{"formula": "amorphous SiO2 with 4.1 OH groups/nm²", "case": "N atom (in a molecule with no bond to the surface; bonded to 2 H and C; accepting an H bond from O) of intact adsorbed (3-aminopropyl)triethoxysilane, adsorbed at an areal density of 0.69/nm²", "xc": "r2SCAN ΔSCF on r2SCAN+rVV10 geometries", "remark": "its lab check passed, but had no case like this; one small patch, and a learned potential made the glass; the surface is metastable, as it has a lower form", "binding energy Eb of the nitrogen 1s level with respect to the vacuum level of the surface without adsorbates (calibrated to one measured line) [eV]": 405.07}
{"formula": "β-Si3N4(0001) with 6.0 NH2 and 6.0 NH per nm²", "case": "N atom (in C4H15HfN4; bonded to 2 C and Hf; one of 2 alike) of the adsorbed product of the step N-Hf(NMe2)3* + N2H4 → N-Hf(NMe2)2(NHNH2)* + HNMe2 (earlier: Hf(NMe2)4 binds at N-H and loses NMe2 as HNMe2), coverage 0.67 per nm²", "xc": "r2SCAN ΔSCF on r2SCAN+rVV10 geometries", "remark": "its lab check passed, but had no case like this; the product may have lower forms", "binding energy Eb of the nitrogen 1s level with respect to the vacuum level of the surface without adsorbates (calibrated to one measured line) [eV]": 401.21, "XPS chemical shift of N 1s from the substrate component [eV]": 0.79, "initial-state component of the N 1s binding energy shift with respect to the substrate line [eV]": 0.40, "final-state term of ΔEB(N 1s) relative to the substrate peak [eV]": 0.39}
{"formula": "amorphous HfO2 surface at a coverage of 6.7 F atoms per nm²", "case": "N atom (bonded to 2 C, and to Hf of the surface) of intact adsorbed pyridine, adsorbed at an areal density of 0.84/nm²", "xc": "PBEsol ΔSCF on r2SCAN+rVV10 geometries", "remark": "its lab check passed, but had no case like this; one small patch, and a learned potential made the glass; the surface is metastable, as it has a lower form", "binding energy Eb of the nitrogen 1s level with respect to the vacuum level of the surface without adsorbates (calibrated to one measured line) [eV]": 405.45}
{"formula": "Si(100)-(2×1), with one OH and one H on each dimer, and every OH on the same side of the row", "case": "N atom (in C6H19N3Sn; bonded to H, 2 C and Sn; donating an H bond to O) of reacted Sn(NMe2)4 (split into C6H19N3Sn (with H from the slab, on Si) and C2H6N (on Si)), coverage 0.85 per nm²", "xc": "PBEsol ΔSCF on r2SCAN+rVV10 geometries", "remark": "its lab check passed, but had no case like this; other products may be lower", "binding energy Eb of the nitrogen 1s level with respect to the vacuum level of the surface without adsorbates (calibrated to one measured line) [eV]": 404.37}
{"formula": "TiN(111), with a full layer of O in the places of the next N, and H on one O in three", "case": "N atom (in H5N2, which has no bond to the surface; bonded to 3 H and N; donating 2 H bonds to O) of reacted N2H4 (turned into H5N2 (with H from the slab, with no bond to the surface)), coverage 1.08 per nm²", "xc": "r2SCAN ΔSCF on r2SCAN+rVV10 geometries", "remark": "its lab check passed, but had no case like this; an idealized termination; other products may be lower; a charge-transfer final state, so the main line may lie higher", "BE(N 1s) relative to the Fermi edge with single-line experimental calibration [eV]": 403.03, "XPS chemical shift of N 1s from the substrate component [eV]": 5.82, "final-state term of ΔEB(N 1s) relative to the substrate peak [eV]": 2.33}
{"formula": "clean Ru(0001)", "case": "N atom (in C8H20N2Si; bonded to H, C and Si, and to Ru of the surface) of reacted SiH2(NHtBu)2 (split into C8H21N2Si (on Ru) and H (on Ru)), adsorbed at an areal density of 0.63/nm²", "xc": "PBEsol ΔSCF on r2SCAN+rVV10 geometries", "remark": "its lab check passed, but had no case like this; other products may be lower", "BE(N 1s) relative to the Fermi edge with single-line experimental calibration [eV]": 398.58}
{"formula": "pristine AlN (10-10) facet", "case": "N atom (in C4H13N2Si; bonded to 2 C and Si, and to Al of the surface) of reacted SiH(NMe2)3 (split into C4H13N2Si (on Al and N) and C2H6N (on Al)), adsorbed at an areal density of 1.08/nm²", "xc": "PBEsol ΔSCF on r2SCAN+rVV10 geometries", "remark": "its lab check passed, but had no case like this; other products may be lower", "binding energy Eb of the nitrogen 1s level with respect to the vacuum level of the surface without adsorbates (calibrated to one measured line) [eV]": 404.45, "XPS chemical shift of N 1s from the substrate component [eV]": 3.10}